| Compound | System | Functional | Remark | Result |
|---|---|---|---|---|
| elementary step CH3C(CH2)C(CH2)(CH3)O* + * → CH3C(CH)C(CH2)(CH3)O* + H* on Ru(0001) | - | RPBE//rev-vdW-DF2 | not checked against measurements | ΔrE for separately adsorbed species -0.16 eV |
| bare Mo(110) slab | reaction [C2H5O]* + HfCl4 → Cl* + [C2H5O]HfCl3 at a full inhibitor layer of ethanol (bound by EtOH → C2H5O* + ½ H2; 5.9 per nm²), less one molecule per cell,, 1.54 nm² periodic slab model | optB88-vdW//r²SCAN+rVV10 | not checked against measurements; the reference layer relaxed to a lower form | final-state energy with products adsorbed, relative to reactants at infinite separation -0.85 eV; E(separated products) − E(separated reactants) 0.26 eV |